With LDA, we obtain for KCoBr3 (space group P63/mmc) (no spin) (remark: doubtful: it includes the strain energy of another functional's geometry) an energy relative to the ferromagnetic start of 76.56 meV per Co atom.
Calculations on Co3Sn4 (space group C2/m) (spin-restricted) with r²SCAN (remark: doubtful: it includes the strain energy of another functional's geometry) yield an energy relative to the ferromagnetic start of 55.08 meV per Co atom.
Calculations on Nb2Co3Zn2 (space group R-3m) (spin-restricted) with HISS (remark: doubtful: it includes the strain energy of another functional's geometry) yield an energy relative to the ferromagnetic start of 329.0 meV per Co atom.
Calculations on Co2Pt (space group C2/m) (spin-restricted) with LDA (remark: doubtful: it includes the strain energy of another functional's geometry) yield an energy relative to the ferromagnetic start of 124.2 meV per Co atom.
Calculations on Ca2CoWO6 (space group P21/c) (spin-restricted) with SOGGA (remark: doubtful: it includes the strain energy of another functional's geometry) yield an energy relative to the ferromagnetic start of 149.7 meV per Co atom.
Calculations on WCo2 (space group Fd-3m) (spin-restricted) with WC (remark: doubtful: it includes the strain energy of another functional's geometry) yield an energy relative to the ferromagnetic start of 0.04 meV per Co atom.
Calculations on CoPt2 (space group I41/amd) (spin-restricted) with optPBE-vdW (remark: doubtful: it includes the strain energy of another functional's geometry) yield an energy relative to the ferromagnetic start of 418.2 meV per Co atom.
With LDA (VWN), we obtain for WCo2Pt (space group I-4m2) (spin-restricted) (remark: doubtful: it includes the strain energy of another functional's geometry) an energy relative to the ferromagnetic start of 6.93 meV per Co atom.
With r²SCAN, we obtain for Co8InSiAl6 (space group Fmmm) (spin-restricted) (remark: doubtful: it includes the strain energy of another functional's geometry) an energy relative to the ferromagnetic start of 34.52 meV per Co atom.
Calculations on Co3Zn2B2 (space group Cmmm) (spin-restricted) with optB88-vdW (remark: doubtful: it includes the strain energy of another functional's geometry) yield an energy relative to the ferromagnetic start of -0.03 meV per Co atom.
Calculations on ordered Ta0.5Nb0.5Co2 (space group P63mc) (AFM stacking of FM (11-20) layers) with WC (remark: doubtful: it includes the strain energy of another functional's geometry) yield an energy relative to the ferromagnetic start of 0.29 meV per Co atom.
With LDA, we obtain for Co6Ga5Ge (space group Cmmm) (spin-restricted) (remark: doubtful: it includes the strain energy of another functional's geometry) an energy relative to the ferromagnetic start of 1.35 meV per Co atom.
Calculations on LiCoCl3 (space group Cmc21) (AFM stacking of FM (001) layers) with r²SCAN+rVV10 (remark: doubtful: it includes the strain energy of another functional's geometry) yield an energy relative to the ferromagnetic start of 0.65 meV per Co atom.
Calculations on Co3Al2Si (space group P4/mmm) (AFM stacking of FM (110) layers) with mBEEF (remark: doubtful: it includes the strain energy of another functional's geometry) yield an energy relative to the ferromagnetic start of 66.10 meV per Co atom.
With HSE06, we obtain for cobalt metal (Co) (space group Cmcm) (spin-restricted) (remark: doubtful: it includes the strain energy of another functional's geometry) an energy relative to the ferromagnetic start of 1299 meV per Co atom.
Calculations on La2CoPt3Ge4 (space group P-4m2) (AFM stacking of FM (001) layers) with r²SCAN (remark: doubtful: it includes the strain energy of another functional's geometry) yield an energy relative to the ferromagnetic start of 8.42 meV per Co atom.
With vdW-DF-cx, we obtain for LaCoGe (space group P4/nmm) (AFM stacking of FM (001) layers) (remark: doubtful: it includes the strain energy of another functional's geometry) an energy relative to the ferromagnetic start of 1.45 meV per Co atom.
Calculations on Rb2CoF4 (space group I4/mmm) (spin-restricted) with AM05 (remark: doubtful: it includes the strain energy of another functional's geometry) yield an energy relative to the ferromagnetic start of 706.0 meV per Co atom.
With r²SCAN, we obtain for WCo6Al5 (space group Cmmm) (spin-restricted) (remark: doubtful: it includes the strain energy of another functional's geometry) an energy relative to the ferromagnetic start of 137.5 meV per Co atom.
With GGA-PBEsol, we obtain for CdCoF5 (space group Immm) (no spin) (remark: doubtful: two programs disagree under PBEsol) an energy relative to the ferromagnetic start of 99.45 meV per Co atom.
Calculations on CsCl-type cobalt monosilicide (AFM stacking of FM (110) layers) with HSE06 (remark: doubtful: it includes the strain energy of another functional's geometry) yield an energy relative to the ferromagnetic start of 280.1 meV per Co atom.
Calculations on Co8Al (space group I4/mmm) (spins alternating (001) planes) with mBEEF (remark: doubtful: it includes the strain energy of another functional's geometry) yield an energy relative to the ferromagnetic start of 351.1 meV per Co atom.
With r²SCAN, we obtain for ScHfCoZn (space group P4mm) (spins alternating (100) planes) (remark: doubtful: it includes the strain energy of another functional's geometry) an energy relative to the ferromagnetic start of 69.51 meV per Co atom.
Calculations on Co3Si (space group Pm-3m) (no spin) with RPA@PBEsol (remark: doubtful: it includes the strain energy of another functional's geometry) yield an energy relative to the ferromagnetic start of 27.77 meV per Co atom.